Computed values

## Ba2CuCr2F14 (C2/c)
r²SCAN+U results
mean Bader basin volume (Ba): 23.8 Å³
mean Bader basin volume (Cu): 9.3 Å³
mean Bader basin volume (Cr): 6.4 Å³
mean Bader basin volume (F): 14.1 Å³

## Ti2RuRh (Fm-3m)
DFT-r2SCAN results
mean Bader basin volume (Ti): 9.3 Å³
mean Bader basin volume (Ru): 19.9 Å³
mean Bader basin volume (Rh): 19.6 Å³

## YZrZn3 (Cmcm)
DFT-r2SCAN results
mean Bader basin volume (Y): 16.1 Å³
mean Bader basin volume (Zr): 18.2 Å³
mean Bader basin volume (Zn): 21.0 Å³

## Pt$_{4}$YLa$_{3}$ (P$\bar{1}$, #2)
DFT-r2SCAN results
mean Bader basin volume (La): 21.4 Å³
mean Bader basin volume (Y): 15.8 Å³
mean Bader basin volume (Pt): 28.9 Å³

## C$_{8}$H$_{8}$N$_{2}$O$_{4}$ (P$\bar{1}$, #2)
r²SCAN+rVV10 results
mean Bader basin volume (C): 9.0 Å³
mean Bader basin volume (H): 5.5 Å³
mean Bader basin volume (O): 15.3 Å³
mean Bader basin volume (N): 10.0 Å³

## Mg2Rh4InSn (P4/mmm)
DFT-r2SCAN results
mean Bader basin volume (Mg): 5.1 Å³
mean Bader basin volume (Rh): 20.5 Å³
mean Bader basin volume (In): 15.7 Å³
mean Bader basin volume (Sn): 16.3 Å³

## NbO$_{2}$ (I4$_{1}$/amd, #141)
DFT-r2SCAN results
mean Bader basin volume (Nb): 10.0 Å³
mean Bader basin volume (O): 12.7 Å³

## MnCrY$_{2}$Si$_{2}$C (Cm, #8)
DFT-r2SCAN results
mean Bader basin volume (Y): 14.9 Å³
mean Bader basin volume (Cr): 12.6 Å³
mean Bader basin volume (Mn): 13.4 Å³
mean Bader basin volume (Si): 22.4 Å³
mean Bader basin volume (C): 15.1 Å³

## ScKGeS$_{4}$ (P2$_{1}$/m, #11)
r²SCAN+rVV10 results
mean Bader basin volume (K): 21.5 Å³
mean Bader basin volume (Sc): 10.8 Å³
mean Bader basin volume (Ge): 11.8 Å³
mean Bader basin volume (S): 30.3 Å³

## PtCs$_{2}$Po$_{2}$ (Immm, #71)
r²SCAN+rVV10 results
mean Bader basin volume (Cs): 39.8 Å³
mean Bader basin volume (Pt): 30.2 Å³
mean Bader basin volume (Po): 44.8 Å³

## Au$_{2}$SrS$_{4}$ (I4$_{1}$/a, #88)
DFT-r2SCAN results
mean Bader basin volume (Sr): 18.4 Å³
mean Bader basin volume (Au): 20.6 Å³
mean Bader basin volume (S): 24.9 Å³

## Ra2LaAg5S6 (C2/m)
r²SCAN+rVV10 results
mean Bader basin volume (Ag): 19.8 Å³
mean Bader basin volume (Ra): 29.6 Å³
mean Bader basin volume (La): 20.8 Å³
mean Bader basin volume (S): 26.5 Å³

## VTaAg$_{6}$Se$_{8}$ (P$\bar{4}$m2, #115)
r²SCAN+rVV10 results
mean Bader basin volume (Ag): 23.2 Å³
mean Bader basin volume (Ta): 15.2 Å³
mean Bader basin volume (V): 10.9 Å³
mean Bader basin volume (Se): 34.9 Å³

## RuH (Fm$\bar{3}$m, #225)
DFT-r2SCAN results
mean Bader basin volume (Ru): 13.0 Å³
mean Bader basin volume (H): 2.6 Å³

## ordered Ga$_{0.25}$Al$_{1.75}$O$_{3}$ (R$\bar{3}$, #148)
DFT-r2SCAN results
mean Bader basin volume (Ga): 6.8 Å³
mean Bader basin volume (Al): 3.2 Å³
mean Bader basin volume (O): 12.0 Å³

## VTiO$_{4}$ (C222$_{1}$, #20)
r²SCAN+U results
mean Bader basin volume (Ti): 6.9 Å³
mean Bader basin volume (V): 7.0 Å³
mean Bader basin volume (O): 13.4 Å³

## Pt$_{2}$Ca$_{6}$O (P2$_{1}$/c, #14)
DFT-r2SCAN results
mean Bader basin volume (Ca): 16.8 Å³
mean Bader basin volume (Pt): 55.0 Å³
mean Bader basin volume (O): 16.9 Å³

## Al$_{2}$Ir$_{2}$NiCoV$_{2}$ (P$\bar{4}$m2, #115)
DFT-r2SCAN results
mean Bader basin volume (V): 9.2 Å³
mean Bader basin volume (Co): 13.1 Å³
mean Bader basin volume (Ni): 13.3 Å³
mean Bader basin volume (Ir): 24.4 Å³
mean Bader basin volume (Al): 5.0 Å³

## CuK$_{2}$Cl$_{2}$F$_{2}$ (Cmce, #64)
r²SCAN+U results
mean Bader basin volume (K): 19.0 Å³
mean Bader basin volume (Cu): 10.0 Å³
mean Bader basin volume (Cl): 32.2 Å³
mean Bader basin volume (F): 13.9 Å³

## Al$_{5}$Mg$_{2}$Y (I4/mmm, #139)
DFT-r2SCAN results
mean Bader basin volume (Y): 15.7 Å³
mean Bader basin volume (Mg): 6.6 Å³
mean Bader basin volume (Al): 24.8 Å³

## MgNi2Pd8 (P-1)
DFT-r2SCAN results
mean Bader basin volume (Mg): 5.3 Å³
mean Bader basin volume (Ni): 11.3 Å³
mean Bader basin volume (Pd): 16.4 Å³

## ruarsite (RuAsS) (P2$_{1}$/c, #14)
DFT-r2SCAN results
mean Bader basin volume (Ru): 14.6 Å³
mean Bader basin volume (As): 17.3 Å³
mean Bader basin volume (S): 16.8 Å³

## GaLu$_{5}$S$_{9}$ (P$\bar{1}$, #2)
DFT-r2SCAN results
mean Bader basin volume (Lu): 13.7 Å³
mean Bader basin volume (Ga): 13.0 Å³
mean Bader basin volume (S): 30.7 Å³

## K2TlNbO4 (Fmm2)
DFT-r2SCAN results
mean Bader basin volume (K): 21.6 Å³
mean Bader basin volume (Tl): 34.3 Å³
mean Bader basin volume (Nb): 12.2 Å³
mean Bader basin volume (O): 20.4 Å³